DFT results

Compound  Space group  Theory  Remark  Result
Na5NdW4O16  I41/a  HSE  4f levels left out  computed least direct gap 6.31 eV; computed band gap with spin-orbit coupling 6.24 eV; computed least direct gap with spin-orbit coupling 6.24 eV
pyrophanite (TiMnO3)  R-3, no. 148  HSE  -  computed least direct gap 3.64 eV